First-principles data

GaAlP2 [R-3m] was studied in SOGGA (remark: without LO-TO splitting), where its highest Γ-point phonon frequency equals 469 cm-1.
Nb4Ir4Ga2BiSb [I-4, No. 82] was studied in HSE06, where its formation energy per atom equals -0.67 eV atom⁻¹.
Within LDA, Cs2VMnF6 [Fm-3m] (remark: doubtful: it includes the strain energy of another functional's geometry) is found to have a formation energy per atom of -2.74 eV atom⁻¹.
Within TPSSh, SO2 [P212121, No. 19] (strained +1.5% in shear between [001] and [010]) is found to have a calculated band-gap energy of 3.98 eV.
Within HSE03, BaGeSb [P-6m2, No. 187] (at the lattice parameters of BaGeAs) is found to have a DOS within ~0.2 eV of EF of 0.472 states/eV per atom.
Within r²SCAN, LT-TiPtGe is found to have a mean atomic volume of 17.6 Å³ per atom.
Within PET-OMAD-S (machine-learned potential), Nb3B4 [Immm, No. 71] is found to have a lowest optical phonon frequency at Γ (imaginary shown as negative) of 177.1 cm-1.
Within r²SCAN+D3(BJ), orthorhombic CuGeO3 (remark: not the ground state) is found to have a D_calc of 5.212 g cm⁻³ and a nearest-neighbor distance averaged over all atoms of 1.788 Å. In experiments on CuGeO3 (Pmma), the density is 5.11 g/cm³.
Pb3Sn2SeTe4 [R-3m] (-0.8% biaxial strain in the (11-20) plane) was studied in r²SCAN (remark: without LO-TO splitting), where its highest Γ-point phonon frequency equals 138 cm-1.
Within MACE-MPA-0 (machine-learned potential), VMnGa [I4mm, No. 107] is found to have a G_VRH of 83.35 GPa, a polycrystalline Young's modulus (Hill) of 210.1 GPa, a stiffness matrix element C11 of 231.3 GPa, a stiffness matrix element C12 of 107.0 GPa, a stiffness matrix element C13 of 100.9 GPa and a stiffness matrix element C33 of 233.2 GPa.
WNi [P4/mmm, No. 123] was studied in OFR2, where its formation energy per atom equals 0.07 eV atom⁻¹.
Within TM, Ca3VO4 [P2/c, No. 13] is found to have a maximum spin magnetic moment on a single atom of 2.400 Bohr magnetons.
Sc3LiAl2 [P4/mmm, No. 123] was studied in PBEsol, where its G_VRH equals 34.15 GPa, its polycrystalline Young's modulus (Hill) equals 84.72 GPa, its stiffness matrix element C11 equals 81.48 GPa, its stiffness matrix element C12 equals 37.10 GPa, its stiffness matrix element C13 equals 48.00 GPa and its stiffness matrix element C33 equals 62.00 GPa.
Within BLYP, RbSr2TaO5 [Immm] is found to have a calculated band-gap energy of 3.51 eV.
CaMg2Cu4 [I4/mmm, No. 139] was studied in PBEsol, where its calculated band-gap energy equals 0.00 eV.
Within PBEsol, Mg2AuNi [P4/mmm, No. 123] is found to have a lowest optical phonon frequency at Γ (imaginary shown as negative) of 82.85 cm-1.